Computed values

At the r2SCAN level, ZrMo₆P₄ in P6̄m2 (on the lattice of ZrFe6P4) shows a nearest-neighbor distance averaged over all atoms of 2.250 Å and a mean first-shell distance at the Mo site of 2.493 Å.
At the r2SCAN level, mercury(II) selenide in R3m (on the lattice of CdSe) shows a nearest-neighbor distance averaged over all atoms of 2.657 Å and an average distance from the Hg site to its 4 nearest neighbors of 2.658 Å.